DFT results

Q: What does DFT-PBEsol give for the Σ3 (112)[1-10] symmetric tilt CSL boundary in CsCl-type RhAl with Al substituted by Rh (0.87 nm² per antisite atom) (remark: not checked against measurements)?
A: The solute segregation energy to the energetically preferred site from a substitutional site in bulk RhAl (negative if bound) is -0.91 eV.